compound & case & method & remark & result \\
\hline
dissociation of adsorbed CH$_3$CH(CH$_3$)O into CH$_3$C(CH$_3$)O* and H* on Al-terminated Al$_3$Ti(110) & - & RPBE//rev-vdW-DF2 & - & E$_a$ from the adsorbed reactant 1.72 eV \\
NH$_2$* → NH* + H* on Rh(211) & - & r2SCAN+rVV10//rev-vdW-DF2 & the same calculation in rev-vdW-DF2 missed its lab check; the slab's lower magnetic state isn't used & E$_a$ from the adsorbed reactant 1.29 eV \\
the reaction Mo(CO)6* → Mo(CO)5* + CO* on Mo(110) precovered with 9.1 CO per nm² & 1.75 nm² cell & r2SCAN+rVV10//rev-vdW-DF2 & the same calculation in rev-vdW-DF2 missed its lab check on clean surfaces' barriers & E$_a$ from the adsorbed reactant 0.69 eV; transition-state level on the energy profile, with the gas-phase reactant as zero -2.17 eV; transition-state destabilization relative to the clean surface, both energies referenced to the gas (positive = less stable) 2.98 eV \\
Al(N(CH$_3$)$_2$)3Br* → Al(N(CH$_3$)$_2$)3* + Br* on the Al/Sc-terminated Al$_3$Sc(111) surface & - & RPBE//rev-vdW-DF2 & - & E$_a$ from the adsorbed reactant 0.31 eV \\
*CHNH → *CH + *NH on the Al-terminated (110) facet of Al$_3$Ta & - & RPBE//rev-vdW-DF2 & - & E$_a$ from the adsorbed reactant 1.09 eV \\
hydrogen transfer to the surface (SiH$_4$* → SiH$_3$* + H*) on Si-terminated C54-TiSi$_2$(111) with an initial Ti adatom density of 17.6 nm⁻² & periodic surface cell of 1.36 square nanometres & rev-vdW-DF2 & this method missed its lab check on clean surfaces' barriers; an adsorbed state may be short-lived; it may split as it lands; the program warned about an electronic state; the saddle is mainly another motion than the bond's breaking & E$_a$ from the adsorbed reactant 0.02 eV \\
reaction chain-C6* → 2 CCC* on Si-terminated tetragonal WSi2(112) & chain-C6: a chain of bare carbon atoms & optB88-vdW//rev-vdW-DF2 & the same calculation in rev-vdW-DF2 missed its lab check & E$_a$ from the adsorbed reactant 2.49 eV \\
dissociation of adsorbed CH$_2$OH into adsorbed CHOH and an adsorbed H atom on Ni-terminated δ-Ni$_2$Si(100) (axes b < a < c) & - & RPBE//rev-vdW-DF2 & - & E$_a$ from the adsorbed reactant 0.51 eV \\
CHNHCHC* → CCHNHC* + H* on Ni(111) & - & RPBE//rev-vdW-DF2 & - & E$_a$ from the adsorbed reactant 0.48 eV \\
dissociation of adsorbed SiH$_2$F into SiH$_2$* and F* on Si-terminated TaSi$_2$(10-12) & - & optB88-vdW//rev-vdW-DF2 & the same calculation in rev-vdW-DF2 missed its lab check; the surface itself rearranges & E$_a$ from the adsorbed reactant 0.27 eV \\
the reaction Al(dmap)(CH3)* → Al(dmap)* + CH3* on Al-terminated θ-CuAl2(001) & dmap: 1-dimethylamino-2-propoxide & optB88-vdW//rev-vdW-DF2 & the same calculation in rev-vdW-DF2 missed its lab check & E$_a$ from the adsorbed reactant 0.58 eV \\
reaction Al(Me-amd)(CH3)2* → Al(CH3)2* + Me-amd* on Ru(10-11) & Me-amd: N,N'-dimethylacetamidinate & optB88-vdW//rev-vdW-DF2 & the same calculation in rev-vdW-DF2 missed its lab check & E$_a$ from the adsorbed reactant 0.41 eV; transition-state level on the energy profile, with the gas-phase reactant as zero -2.52 eV \\
the reaction Ni(tmeda)Cl* → NiCl* + tmeda* on Ni/Si-terminated NiSi(111) & tmeda: tetramethylethylenediamine & rev-vdW-DF2 & this method missed its lab check & E$_a$ from the adsorbed reactant 0.51 eV \\
Mo(NH)Br$_3$* dissociation to Mo(NH)Br$_2$* and Br* on the Mo/N termination of β-Mo$_2$N(001) & - & r2SCAN+rVV10//rev-vdW-DF2 & the same calculation in rev-vdW-DF2 missed its lab check; the program warned about an electronic state & E$_a$ from the adsorbed reactant 0.24 eV \\
surface reaction Al(N(CH$_3$)$_3$)_ad → Al_ad + N(CH$_3$)$_3$_ad on the (111) facet of Ir & - & optB88-vdW//rev-vdW-DF2 & the same calculation in rev-vdW-DF2 missed its lab check & E$_a$ from the adsorbed reactant 1.30 eV \\
reaction WO(Cp)* → WO* + (Cp)* on W(110) & - & optB88-vdW//rev-vdW-DF2 & the same calculation in rev-vdW-DF2 missed its lab check & E$_a$ from the adsorbed reactant 1.03 eV \\
surface reaction CCC_ads → C2_ads + C$_{ads}$ at the Al-terminated (100) surface of RuAl & - & rev-vdW-DF2 & this method missed its lab check & E$_a$ from the adsorbed reactant 1.34 eV \\
elementary step CH$_3$I* → CH$_3$* + I* on the Si-terminated (011) surface of PtSi (axes b < a < c) & - & optB88-vdW//rev-vdW-DF2 & the same calculation in rev-vdW-DF2 missed its lab check & E$_a$ from the adsorbed reactant 0.40 eV; transition-state level on the energy profile, with the gas-phase reactant as zero -0.17 eV \\
reaction Ta(N(CH3)2)2* → Ta(N(CH3)2)* + N(CH3)2* on N-terminated ε-TaN(10-11) & - & RPBE//rev-vdW-DF2 & - & E$_a$ from the adsorbed reactant 1.01 eV \\
the reaction SiCH3* → CH3* + Si* on Si-terminated NiSi2(111) & - & r2SCAN+rVV10//rev-vdW-DF2 & the same calculation in rev-vdW-DF2 missed its lab check & E$_a$ from the adsorbed reactant 1.12 eV \\
reaction Ni(tmeda)Cl2* → Ni(CH3N(CH2)CH2CH2N(CH3)CH3)Cl2* + H* on Al/Ni-terminated NiAl(110) & tmeda: tetramethylethylenediamine & RPBE//rev-vdW-DF2 & may be bound too weakly, as this method favours another spin; the barrier may be too low, as DFT didn't follow the whole path & E$_a$ from the adsorbed reactant 1.69 eV; transition-state level on the energy profile, with the gas-phase reactant as zero 1.60 eV \\
IrH(PF$_3$)$_2$* dissociation into IrH(PF$_3$)* and PF$_3$* on the Al/Ir-terminated IrAl(110) surface & - & optB88-vdW//rev-vdW-DF2 & the same calculation in rev-vdW-DF2 missed its lab check; only an estimate, as no saddle converged & E$_a$ from the adsorbed reactant 0.93 eV \\
adsorbed-state dissociation Ti(CH$_3$CH(CH$_3$)O)* → Ti* + CH$_3$CH(CH$_3$)O* on TiN(100) terminated by both N and Ti & - & optB88-vdW//rev-vdW-DF2 & the same calculation in rev-vdW-DF2 missed its lab check & E$_a$ from the adsorbed reactant 1.39 eV \\
*COOH → *CO + *OH on the Si-terminated (111) facet of CoSi$_2$ & - & RPBE//rev-vdW-DF2 & - & E$_a$ from the adsorbed reactant 0.72 eV \\